Calculated properties

When rock-salt baria is calculated with r²SCAN+rVV10, the E_coh is 5.37 eV/atom. Experimentally, it has a cohesive energy of 235 kcal/mol, or 5.1 eV per atom (six-coordinate structure).